Simulation summary

Within optB88-vdW on rev-vdW-DF2 geometries, an ordered monolayer of the phosphonic acid C4H11O3P (R-PO(OH)2 → RPO3H* + ½ H2, R = butyl) on bare (111)-oriented gold surface (packing density 3.43 molecules/nm², 1 per supercell) (remark: this kind of calculation missed its lab check; such changes were mostly too negative; noisy by about 0.05 eV; without the herringbone reconstruction) is found to have a work-function modification Δϕ due to the coating of -0.77 eV.
W at the coincidence interface of Cu(111) with β-Si3N4(0001) (one solute atom per 0.50 nm², matched at 9:1 surface cells, rotated by 0°, Si3N4 strained by -0.3% and -0.3%) was studied in DFT-r2SCAN (remark: not checked against measurements; an idealized interface, with no sites tried inside the Si3N4; the conductor would break within itself first; the fracture surfaces are metastable), where its solute free-surface segregation energy, Cu fracture surface vs bulk Cu substitutional site (negative if favourable) equals 0.04 eV.
Within r2SCAN+rVV10, the reaction Ru(EtCp)2 → C14H17Ru* + H* (by C-H scission, on the surface's metal atoms; Ru(EtCp)2 = bis(ethylcyclopentadienyl)ruthenium) at a full inhibitor layer of hexanethiol (bound by HexSH → C6H13S* + ½ H2; 5.6 per nm²), less one molecule per cell, on bare TiN(100) (1.78 nm² cell) (remark: not checked against measurements; from a constrained structure, not a true saddle) is found to have an ETS − E(separated reactants) of 2.66 eV, an energy barrier with respect to the adsorbed state of 3.37 eV and an increase in TS energy caused by the inhibitor, relative to the uninhibited surface, each at its best site of 2.33 eV.
Within PBEsol on r2SCAN+rVV10 geometries, a shorted capacitor of wurtzite GaN (0001) between N-ended WN(0001) electrodes (8 cation planes thick, NiAs-type WN strained to fit the film, abrupt single-domain model) (remark: not checked against measurements; an electrode reconstructed) is found to have a normal component of the electric field within the film (negative if directed against the polarisation) of 0.3 MV/cm.
V_O in a-In-Zn-O (In:Zn = 5:1) (174-atom cell, configuration 7) was studied in r2SCAN + transition-state theory (remark: a learned potential made the glass; not checked against measurements; the highest saddle's energy is only estimated; corrected for the glass's own relaxation), where its log₁₀ Dq (cm² s⁻¹), q = +2, at 100 °C equals -14.2, its log₁₀ Dq (cm² s⁻¹), q = +2, at 200 °C equals -11.5, its log₁₀ Dq (cm² s⁻¹), q = +2, at 300 °C equals -9.7 and its log₁₀ Dq (cm² s⁻¹), q = +2, at 400 °C equals -8.5.
Within optB88-vdW//rev-vdW-DF2, the reaction cyclo[C(CH2CH3)(SiI2)CHCHCHCH]* → (EtCp)* + SiI2* on Si-terminated CoSi2(111) (remark: the same calculation in rev-vdW-DF2 missed its lab check) is found to have an activation energy (Ea) relative to the adsorbed reactant state of 0.67 eV.
Within optB88-vdW//rev-vdW-DF2, Al(CH3)F2 on the Al-terminated (100) surface of RuAl (remark: the same calculation in rev-vdW-DF2 missed its lab check on binding energies) is found to have a free energy of adsorption with harmonic vibrational contributions at 200 °C and 10 Pa of -1.11 eV, a free energy of adsorption with harmonic vibrational contributions at 300 °C and 10 Pa of -0.83 eV and a free energy of adsorption with harmonic vibrational contributions at 400 °C and 10 Pa of -0.55 eV.
Mode I cleavage on (112) in tungsten disilicide [No. 139] (C11b crystal, decohesion between two silicon planes initially 0.67 Å apart) was studied in DFT-r2SCAN, where its unrelaxed E_sep (opening δ = 1.05 Å) equals 3.815 J m-2, its unrelaxed E_sep (opening δ = 1.4 Å) equals 4.798 J m-2, its unrelaxed E_sep (opening δ = 1.9 Å) equals 5.437 J m-2, its unrelaxed E_sep (opening δ = 2.6 Å) equals 5.728 J m-2, its unrelaxed E_sep (opening δ = 3.6 Å) equals 5.865 J m-2 and its decohesion energy for complete rigid separation equals 5.928 J m-2.